Calculations on BiNaS2 [Cm] with mBEEF (remark: doubtful: it includes the strain energy of another functional's geometry) yield a formation enthalpy of -0.70 eV per atom.
With Stillinger-Weber (force field), we obtain for Hg3Zn2S5 [I-4m2] a C44 of 20.00 GPa, a Poisson's ratio (Voigt–Reuss–Hill average) of 0.369, a polycrystalline longitudinal sound velocity of 4.019 km/s, an isotropic aggregate VS of 1.831 km/s and a Debye temperature (elastic) of 216.5 K.
With DFT-PBEsol, we obtain for Zn3Cu2AgHf3 [P-62m] an atomic volume of 16.0 Å³ per atom.
With EAM (force field), we obtain for CuPtCo2 [P4mm] a minimum optical phonon frequency ω_min at the Γ point (imaginary modes negative) of 97.91 cm^-1.
With r2SCAN+D3(BJ), we obtain for LiPO2 [P21/m] a calculated smallest valence-to-conduction band gap at the same k-point of 3.906 eV.
Calculations on Ag4C4N4Te3S [Pm] ((001) biaxial strain, ε = +1.5%) with DFT (r2SCAN) (remark: doubtful) yield an imaginary part of the refractive index at 589 nm of 0.043.
With hybrid DFT (HSE06), we obtain for ZnIn2Te2 [P2_1/m] a calculated E_gap of 0.00 eV.
Calculations on TiLa2MgO6 [R-3] with evGW0@PBEsol yield a calculated smallest valence-to-conduction band gap at the same k-point of 6.098 eV.
With r2SCAN+D3(BJ)-ATM, we obtain for C10H4Cl2N4Te4 [P2_1/c] a formation enthalpy of 0.15 eV per atom.
With rSCAN, we obtain for NaCl-type YTe an electronic density of states near the Fermi level (within about 0.2 eV) of 0.571 states/eV per atom and a mean magnitude of the group velocity on the Fermi surface of 8.000 10⁵ m/s.
Calculations on Ni3Sc2 [Cmce] with SevenNet-0 (machine-learned potential) (remark: without LO-TO splitting) yield a highest optical phonon frequency at Γ of 291 cm^-1.
With DFT (r2SCAN), we obtain for ZnLa3O [Pm-3m] an atomic volume of 25.3 Å³ per atom.